With r2SCAN+rVV10, we obtain for InMe3 adsorbed on bare Si(111), with adatoms and rest atoms (2×2) (molecular adsorbate, areal density 0.65 nm⁻²) (remark: at best metastable, as a reacted form is lower in r2SCAN+rVV10) a net Bader charge on the adsorbate of -0.25 e and a vacuum level shift on adsorption of 0.49 eV. Calculations on the etch step *Al + *OH + HI(g) → *Al-I + H2O(g) (HI turning OH into H2O) on hydroxylated α-Al$_{2}$O$_{3}$(0001) with 5.1 μ1-OH and 5.1 μ-OH per nm² (1.37 nm² supercell) with r2SCAN+rVV10 yield a zero-point correction to the reaction energy (from the separated reactants to the separated products) of 0.08 eV. With HSE, we obtain for a defect pair of substitutional Sc on the Hf site and H in an interstitial position in monoclinic HfO$_{2}$ in P2$_{1}$/c, no. 14 (charge +1, spin 1/2, about C1 symmetry, nucleus: O with 3 Hf at 2.05 to 2.13 Å, 2.72 Å from the atom with the most spin) an isotropic ¹⁷O hyperfine coupling a of -4.96 MHz, an axial ¹⁷O hyperfine coupling b (A∥ = a + 2b) of -6.90 MHz, a quadrupole coupling eQVzz/h of ¹⁷O of 0.67 MHz, a field-gradient asymmetry η of 0.83, a net spin on the atom (in its Voronoi cell) of 0.038 electrons and a net s spin on the atom (in its PAW sphere) of 0.001 electrons. Calculations on an O atom (bonded to Mo; accepting an H bond from O) of intact adsorbed MoOCl4 on ZrO$_{2}$(-111) (monoclinic, hydroxylated, bridging OH at 4.5 nm⁻²) (adsorption density 0.75 nm⁻²) with HSE06 ΔSCF on r2SCAN+rVV10 geometries (remark: its lab check passed, but had no case like this; a bond of the surface opens) yield a core-level O 1s binding energy (from the vacuum level of the adsorbate-free surface, calibrated to one measured line) of 536.39 eV and a core-level O 1s binding-energy shift (relative to the substrate's own line) of 1.75 eV. Calculations on substitutional Pt on the Si site in zinc-blende SiC (3C polytype, charge 0, spin 1, about Cs symmetry, nucleus: C with 4 Si at 1.88 to 1.89 Å, 4.78 Å from the atom with the most spin, mean of 4 alike) with HSE (remark: the ground state is unsure) yield an isotropic ¹³C hyperfine coupling a of 10.0 MHz, an axial ¹³C hyperfine coupling b (A∥ = a + 2b) of 1.47 MHz, a net spin on the atom (in its Voronoi cell) of 0.028 electrons, a net s spin on the atom (in its PAW sphere) of 0.003 electrons and a net p spin on the atom (in its PAW sphere) of 0.015 electrons. With HSE06+D3(BJ), we obtain for substitutional S on the O site near the interface of amorphous SiO$_{2}$ on monolayer MoS$_{2}$ (3.2 Å into the amorphous SiO2 from interface 2, at a site bonded to 2 Si, Fermi level at the VBM of monolayer MoS2, against orthorhombic S8 and O2 molecules) (remark: one site in one model; not checked against measurements) a formation energy (charge 0) of 3.34 eV. Calculations on an F atom (in F5W; bonded to W; accepting an H bond from O; one of 4 alike) of the adsorbed product of the step O-H* + WF6 → O-WF5* + HF on hydroxylated wurtzite ZnO(10-10) bearing terminal OH, bridging OH and H$_{2}$O at 3.0, 3.0 and 3.0 per nm² respectively (adsorption density 0.75 nm⁻²) with r2SCAN ΔSCF on r2SCAN+rVV10 geometries (remark: not checked against measurements; the product may have lower forms; less sure, as electrons probably drifted into a level that the hole pulls down) yield a core-level F 1s binding-energy shift (relative to F bonded to W in gaseous WF6) of -2.68 eV and a final-state (screening) part of the F 1s shift (relative to F bonded to W in gaseous WF6) of -1.00 eV. Calculations on the aqueous conversion of [Ti(C2O4)(H2O)4]⁺ (octahedral, doublet, ligand bound by 2 carboxyl O) to [Ti(C2O4)(H2O)5]⁺ (pentagonal bipyramidal, doublet, ligand bound by 2 carboxyl O) (balanced by liquid water; ligand, in any protonation state: oxalate) with ωB97M-V/SMD//B3LYP-D4 with no outer waters (remark: not checked against measurements) yield a standard Gibbs energy change at 25 °C of 10.6 kJ/mol. With DD-PBE0 on HSE06 geometries, we obtain for a defect pair of substitutional Hf on the La site and an O vacancy in hexagonal La$_{2}$O$_{3}$ in P-3m1, no. 164 (0 charge state, spin-1/2, at the O site with 4 La neighbors at an average distance of 2.39 Å, near-Cs symmetry) (remark: this charge is never the stable one) a net spin on all the Hf atoms of 0.08 electrons, a net spin on all the La atoms of 0.55 electrons and a net spin on all the O atoms of 0.38 electrons. Calculations on a free-standing (001) film of 3 cation layers cut from α-PbO2-type (Pbcn) SnO2 (indexed on a 4.7 × 5.7 × 5.2 Å cell, bare) with r2SCAN+rVV10 (remark: not checked against measurements) yield an effective coordination number in cation layer 1 (counted from the surface, mean of both faces) of 4.8 and an effective coordination number in cation layer 2 (counted from the surface, mean of both faces) of 5.9. With r²SCAN, we obtain for an O atom (bonded to 1 In, 1 Ga and 2 Zn; 3.04 Å from the defect) at an O vacancy holding one H (charge +1; as H on metal; the missing O was bonded to 4 Zn; nearest metals Zn at 1.9 Å, Zn at 1.9 Å, Zn at 1.9 Å, Zn at 2.2 Å and Ga at 3.4 Å) in amorphous indium gallium zinc oxide with an atomic ratio of In:Ga:Zn = 5:1:6 (remark: not checked against measurements; a learned potential made the glass; without the cell's charged background, about 0.2 eV higher per unit of positive charge; with the core hole its sign may differ) an initial-state O 1s binding-energy shift (relative to its element's mean in the defect-free film) of 0.31 eV and an initial-state O 1s binding-energy shift (relative to the same atom without the defect) of -0.14 eV. Calculations on gaseous IrH2Cl (name: chlorodihydridoiridium) with binary-encounter-Bethe (BEB) theory on G0W0 levels//ωB97X-D3(BJ) (remark: not checked against measurements) yield a total electron-impact ionization cross section at 10 eV of 0.192 Å², a total electron-impact ionization cross section at 12 eV of 0.893 Å², a total electron-impact ionization cross section at 15 eV of 2.59 Å², a total electron-impact ionization cross section at 20 eV of 5.43 Å², a total electron-impact ionization cross section at 30 eV of 8.84 Å² and a total electron-impact ionization cross section at 50 eV of 11.2 Å². With r2SCAN on HSE06 geometries, we obtain for a defect pair of substitutional Ga on the Hf site and substitutional Ti on the Hf site in ordered Hf$_{0.5}$Zr$_{0.5}$O$_{2}$ in Pc, no. 7 (polar orthorhombic phase, Hf and Zr in alternate (001) planes, charge 0, spin 1/2, about C1 symmetry, nucleus: Ti with 7 O at 1.85 to 2.38 Å, part of the defect, 1.85 Å from the atom with the most spin) (remark: transition-metal guests' couplings missed their lab check; a lower, rearranged state exists; much of the isotropic part may be the PAW potential's error; the orbital term is left out, and may be large; in a test radical the isotropic part was over 25% off the all-electron value) an isotropic ⁴⁷Ti hyperfine coupling a of 5.77 MHz. Calculations on a defect pair of substitutional N on the O site and substitutional Zr on the Si site in alpha-quartz SiO$_{2}$ (charge +1, atom: Zr with 6 O at 1.91 to 2.66 Å and 1 N at 2.06 Å, part of the defect) with HSE06 ΔSCF on r2SCAN geometries (remark: such values missed their lab check, which had only other elements) yield a core-level Zr 3d binding-energy shift (relative to Zr on Si's site at charge 0) of 1.19 eV. Calculations on Rh on Ga's site in CuAu-I ordered InGaAs2 in P-4m2 (net spin 1 μB at charge +1 and 2 μB at charge 0) with HISS (remark: the spin is unsure; from an extrapolated curve; such barriers missed their lab check, and real ones can be far lower) yield a classical capture barrier from the configuration-coordinate curves (electron capture at charge +1) of 0.48 eV, a Marcus capture barrier (electron capture at charge +1) of 0.53 eV, a classical capture barrier from the configuration-coordinate curves (hole capture at charge 0) of 0.00 eV and a Marcus capture barrier (hole capture at charge 0) of 0.00 eV. Calculations on the reaction Rh(EtCp)(cod)* → Rh(cod)* + (EtCp)* on Rh(211) precovered with 7.3 CO per nm² (1.78 nm² cell, cod: 1,5-cyclooctadiene) with optB88-vdW//rev-vdW-DF2 (remark: the same calculation in rev-vdW-DF2 missed its lab check on clean surfaces' barriers) yield an activation barrier from the adsorbed reactant of 0.68 eV and an energy of the transition state relative to the gas-phase reactant of -1.41 eV. With r²SCAN, we obtain for Ir migration by the vacancy mechanism in NbAl3 in I4/mmm (on Al's site, paired with a vacancy of Al) a Bader charge of Ir (in the lowest state) of -3.61 e, a magnetic moment of Ir (in the lowest state) of 0 μB, a relaxation volume (in the lowest state) of -2.0 Å³, a shortest Ir-Al distance (in the lowest state) of 2.63 Å and a shortest Ir-Nb distance (in the lowest state) of 2.86 Å. With PBEsol ΔSCF on r2SCAN+rVV10 geometries, we obtain for a surface O atom (bonded to 2 Ta, and to Hf of the adsorbate; 1.9 Å below the adsorbate-free surface's top heavy atom; one of 2 alike) beside the adsorbed product of the step O-Hf(C5H5)(NMe2)2* + H2O → O-Hf(C5H5)(NMe2)(OH)* + HNMe2 (earlier: HfCp(NMe2)3 binds at O-H and loses NMe2 as HNMe2) on am-Ta$_{2}$O$_{5}$ with a surface OH concentration of 4.7 per nm² (adsorption density 0.79 nm⁻²) (remark: its lab check passed, but had no case like this; one small patch, and a learned potential made the glass; the surface is metastable, as it has a lower form; the product may have lower forms) a core-level O 1s binding energy (from the vacuum level of the adsorbate-free surface, calibrated to one measured line) of 535.46 eV and a core-level O 1s binding-energy shift (relative to the substrate's own line) of 0.12 eV. Calculations on dissolved Fe in TaSi2 in P6222 (rich limits set by the pure elements or spontaneous vacancies, ignoring other compounds) with PBEsol on r2SCAN geometries (remark: the same calculation in r2SCAN missed its lab check; this route is in doubt) yield an equilibrium activation energy of diffusion by Ta vacancies, from its most stable site (Ta-rich) of 9.62 eV and an equilibrium activation energy of diffusion by Ta vacancies, from its most stable site (Si-rich) of 6.76 eV. With DFT-LDA, we obtain for wurtzite AlN with 16.7% Mg and 16.7% Ti on the cation sublattice ((0001) layer under equibiaxial strain of -2%, one Al$_{32}$Mg$_{8}$Ti$_{8}$N$_{48}$ special quasi-random cell, domain-wall-free polarity inversion through the h-BN-like layered structure) (remark: not checked against measurements) a switching barrier of 372.8 meV per formula unit, an energy of the reversed state relative to the start, with the dopants left in place of -1.3 meV per formula unit and a spontaneous polarization (half the charge switched along c) of 136.2 μC/cm². With HSE, we obtain for substitutional Re on the Al site in zinc-blende AlP (remark: spin-orbit coupling matters here, and is left out; less sure for a partly filled d or f shell; a charge may not be stable) a transition level above valence band (0/-1) of 2.26 eV and a transition level below conduction band (0/-1) of 0.02 eV. Calculations on an ordered monolayer of the phosphonic acid C11H23O3P (R-PO(OH)2 → RPO3H* + ½ H2, R = undec-10-enyl) on clean Pt(111) single-crystal surface with rev-vdW-DF2 (remark: not checked against measurements; a small difference, which magnifies errors; at one density or more, includes a rearrangement of the surface) yield a reaction energy per added molecule (on going from 4.28 to 5.00 per nm², negative if favourable) of -1.6 eV. Calculations on substitutional Ni on the Ti site in anatase (TiO$_{2}$) (charge -1, spin 1/2, about D2d symmetry, nucleus: O with 2 Ti at 1.86 to 1.93 Å and 1 Ni at 1.98 Å, 1.98 Å from the atom with the most spin, mean of 4 alike) with PBEsol on HSE06 geometries yield an isotropic ¹⁷O hyperfine coupling a of -43.6 MHz, an axial ¹⁷O hyperfine coupling b (A∥ = a + 2b) of -7.71 MHz, a quadrupole coupling eQVzz/h of ¹⁷O of -3.11 MHz and a net spin on the atom (in its Voronoi cell) of 0.049 electrons. With HSE06 on r2SCAN geometries, we obtain for cubic ScN in Fm-3m, no. 225 (under [110] uniaxial tensile stress) (remark: the same calculation in r2SCAN missed its lab check; in r2SCAN an instability sets in before the peak) an ideal tensile strength (estimated at r2SCAN's peak strain) of 47.4 GPa.